Compound & Symmetry & Case & Functional & Remark & Result & measured \\
\hline
AuLi3Se2 & Cmme & - & DFT-PBEsol & - & crystal density 4.207 g/cc; average nearest-neighbor distance ⟨dNN⟩ 2.379 Å; lattice constant a 7.660 Å; cell parameter along the b axis 8.148 Å; unit cell dimension c 9.505 Å; mean bond length between the Au site and its 2 nearest neighbours 2.419 Å & - \\
Mo3N4W & P3m1, No. 156 & biaxially strained by +0.8% in the (0001) plane & DFT (LDA) & - & strain along the (0001) plane normal -0.478 % & - \\
Cd5MgTe6 & C2/m, No. 12 & - & revTPSS & doubtful: it includes the strain energy of another functional's geometry & formation enthalpy -0.36 eV per atom & - \\
Bi4GeSnTe8 & - & atomically thin sheet & DFT-PBE & - & lattice constant a 4.387 Å; cell parameter along the b axis 7.607 Å; average nearest-neighbor distance ⟨dNN⟩ 3.048 Å; height difference Δz between the highest and lowest atoms 11.51 Å & - \\
zinc-blende GaSb & F-43m & -2.4% uniaxial strain along [001], other dimensions held & PBE+D3 & - & E(ε) − E(0) 3.349 meV/atom; uniaxial stress σ (positive in tension) -1.841 GPa & - \\
AgAu2InSn2 & Immm, No. 71 & - & DFT-PBEsol & - & average volume per atom 21.1 Å³/atom & - \\
LiNa2CuSe2 & P-6m2 & -0.5% biaxial strain in the (0001) plane & DFT-r2SCAN & - & theoretical band gap Eg 0.76 eV & - \\
CdMgSe4Zn2 & P-42m, No. 111 & biaxially strained by +2.4% in the (110) plane & HSE06@PBE & - & theoretical band gap Eg 1.83 eV & - \\
Li16NbOP8Ta & R3, No. 146 & biaxially strained by +0.5% in the (0001) plane & DFT-PBEsol & doubtful: the k-points may have missed a band edge, or a crossing of bands & hole eff. mass (directional harmonic avg.) 1.104 m₀ & - \\
BaO6SnTi2 & Amm2, No. 38 & - & DFT-PBE & doubtful & hole eff. mass (directional harmonic avg.) 1.221 m₀ & - \\
AlCo4LiSe8 & F-43m, No. 216 & - & PET-OMat-S (machine-learned potential) & - & VRH shear modulus G 26.30 GPa; VRH Young's modulus 70.27 GPa; C11 95.07 GPa; C12 59.62 GPa; C44 34.26 GPa; ν_VRH 0.336 & - \\
Mg5ZnO6 & P2/m & -1.2% uniaxial strain along [001] & DFT-PBE & - & lowest optical phonon frequency at Γ (imaginary shown as negative) 141.4 cm^-1; orientationally averaged electronic relative permittivity εr,∞ 3.442; polarization-averaged long-wavelength refractive index 1.855 & - \\
AlGaIn2Se6 & R3, No. 146 & - & SevenNet-l3i5 (machine-learned potential) & - & formation enthalpy -0.50 eV per atom & - \\
rutile tin dioxide & - & - & HSE06@PBE & - & theoretical min. direct gap 2.715 eV & band gap = 3.7 eV (n-type) \\
L12-ordered AuNi3 & - & - & WC & - & density of states within about 0.2 eV of the Fermi energy 1.671 states/eV per atom; mean magnitude of the group velocity on the Fermi surface 2.212 10⁵ m/s; electron spin polarization in an energy window around EF -77.22 %; largest on-site spin moment 0.557 Bohr magnetons & - \\
FeGa4 & Im-3m, No. 229 & - & MS2 & doubtful & average volume per atom 16.5 Å³/atom & - \\